We ran r2SCAN on Ba2HfTiRh2Sb4 (C222) and found that its minimum optical phonon frequency ω$_{min}$ at the Γ point (imaginary modes negative) is 29.23 cm^-1.